First-principles data

According to PET-OMat-S (machine-learned potential), tetragonal ordered Hf0.5Zr0.5NbV2Ge2 [I4mm] has a formation energy of -0.56 eV per atom.
According to LDA, tetragonal Ba2SH2 [I4/mmm] has a formation energy of -1.24 eV per atom.
At the HSE level, trigonal Cd3Cu3S2Se4 [P-3m1] shows a formation energy of -0.30 eV per atom.
According to MS1, Ni5Li [P4/mmm] has a formation energy of 0.04 eV per atom.
According to SevenNet-l3i5 (machine-learned potential), hexagonal AuRhO2 [P63/mmc] has a formation energy of -0.45 eV per atom.
According to BEEF-vdW, Hg4Se2STe [Amm2] has a formation energy of -0.05 eV per atom.
According to rVV10, trigonal SnBi4S7 [P-3m1] has a formation energy of -0.51 eV per atom.
At the HSE level, orthorhombic SrCoIn2 [Cmcm] shows a formation energy of 0.00 eV per atom.
According to GGA-PBEsol, LuTiAl6 [P-6m2] has a formation energy of -0.33 eV per atom.
According to PET-OMat-S (machine-learned potential), rhombohedral In3Al4As7 [R3m] has a formation energy of -0.35 eV per atom.
According to GGA-PBEsol, Ti2TaCu [P4/mmm] has a formation energy of -0.02 eV per atom.
At the rev-vdW-DF2 level, tetragonal Mg2SiTe4 [I-42m] (remark: doubtful: it includes the strain energy of another functional's geometry) shows a formation energy of -0.47 eV per atom.